Simulation summary

At the r2SCAN+rVV10 level, lone W atom on a substrate-free pristine GaSe single layer (at the minimum-energy position) shows a distance from the sheet's mid-plane of 0.00 Å, a Bader charge of W of 0.13 e, a Hirshfeld moment of W of 1.21 μB, a net spin moment of 2 μB, a shortest W-Ga distance of 2.54 Å and a shortest W-Se distance of 2.89 Å. At the r2SCAN level, one N atom replacing one O atom in amorphous In-Ga-Zn oxide (In:Ga:Zn atomic ratio 3:2:1) (charge -1, as a nitride ion, with N bonded to Ga at 1.89 Å, Zn at 2.00 Å, In at 2.12 Å, In at 2.13 Å) (remark: a learned potential made the glass) shows a highest harmonic wavenumber of the defect's atoms, with the host held of 639 cm-1 and a Bader charge of that N of -1.52 e. According to r2SCAN-D4//ωB97X-D3(BJ), the gas-phase ion-pair formation e⁻ + Ru(allyl)I(CO)3 → Ru(allyl)(CO)3⁺ + I⁻ + e⁻ (remark: not checked against measurements) has a thermochemical threshold energy at 0 K of 6.26 eV. At the r2SCAN level, polar o-Hf0.25Zr0.75O2 with 12.5% of the cations replaced by Y and 3.12% of the O sites left vacant as compensation (fully relaxed (zero stress), one Zr21Hf7Y4O62 SQS realization, single ferroelectric domain, Voigt axes 1 ∥ long lattice vector and 3 ∥ P counted from fluorite) (remark: not checked against measurements; a more distorted form of the stress-free polar phase is lower) shows a piezoelectric constant e33 of -0.76 C/m², a piezoelectric constant e31 of -0.30 C/m², a piezoelectric constant e32 of -1.01 C/m², a piezoelectric constant e15 of 0.13 C/m² and a piezoelectric constant e24 of 0.75 C/m². At the ωB97M-V//r2SCAN+rVV10 level, tetrakis(dimethylamido)hafnium adsorbed on a full inhibitor layer of pivalic acid (bound by tBuCOOH + OH* → C5H9O2* + H2O; 3.3 per nm²), less one molecule per cell, on amorphous HfO2 with 6.7×10¹⁴ OH/cm² (1.19 nm² supercell) (remark: not checked against measurements; one patch of a glass that a learned potential made) shows a molecular adsorption energy (negative if bound) of -1.18 eV. At the ωB97M-V without VV10//ωB97X-D3(BJ) level, gaseous As(CF3)2 (name: bis(trifluoromethyl)arsenic) shows a dipole moment of 1.93 D. According to rev-vdW-DF2//r2SCAN+rVV10, the reaction hexyne → C6H9* + H* (by C-H scission; hexyne = 3-hexyne) on amorphous WO3 with 4.1 × 10¹⁴ OH/cm² (model of W native oxide) (1.46 nm² supercell) (remark: not checked against measurements; one patch of a glass that a learned potential made) has a reaction energy (from the separated reactants to the adsorbed products) of 0.59 eV. At the r2SCAN level, a V_O–2H complex near the a-SiO2/a-InGaZnO4 interface in model 2 (2.3 Å deep in a-InGaZnO4, measured from interface 1) (remark: one site in one model; not checked against measurements) shows a binding energy (positive if bound) relative to 2 free H atoms (charge +1 before and after) of 5.33 eV. At the r2SCAN+rVV10//rev-vdW-DF2 level, AlH3F surface species on an Al3Ti(110) slab with aluminum termination (remark: the same calculation in rev-vdW-DF2 missed its lab check; some starts fell apart, so it may be short-lived) shows a formation energy (against Al(s), HF(g) and H2(g)) of -2.52 eV. At the transition-state theory on rev-vdW-DF2//r2SCAN+rVV10 level, the reaction O-H* + RuCpEt(CO)2 → O-RuEt(CO)2* + CpH (RuCpEt(CO)2 = dicarbonyl(cyclopentadienyl)(ethyl)ruthenium) on methylated a-SiO2 slab modeling SiOCH, bearing 2.8 Si-CH3 groups and 1.4 OH groups per nm² (in-plane cell area 1.45 nm², pressure of the gas 10 Pa) (remark: not checked against measurements; one patch of a glass that a learned potential made; the slab may have a lower form) shows a Arrhenius activation energy of desorption of the gaseous product (250 °C) of 0.79 eV and a log10 of the rate constant of desorption of the gaseous product in s⁻¹ (250 °C) of 9.9. According to collision-limit rate theory on ωB97M-V//ωB97X-D3(BJ), the gas-phase metathesis of RhCl(CO)2 with SiH3N(CH3)2 to form Rh(N(CH3)2)(CO)2 and SiH3Cl (remark: not checked against measurements; no saddle was found, and the real rate may be far lower; the pair may be trapped as a complex) has a log10 of an upper bound on the reaction probability per collision (100 °C, high-pressure limit) of -5.9, a log10 of an upper bound on the reaction probability per collision (200 °C, high-pressure limit) of -4.9, a log10 of an upper bound on the reaction probability per collision (300 °C, high-pressure limit) of -4.3 and a log10 of an upper bound on the reaction probability per collision (400 °C, high-pressure limit) of -3.9. According to optB88-vdW//r2SCAN+rVV10, ZrCl4 adsorbed on a full inhibitor layer of butanethiol (bound by BuSH → C4H9* + S* + ½ H2; 2.7 per nm²), less one molecule per cell, on bare W(110) (1.48 nm² cell) (remark: not checked against measurements) has a molecular adsorption energy (negative if bound) of -2.34 eV.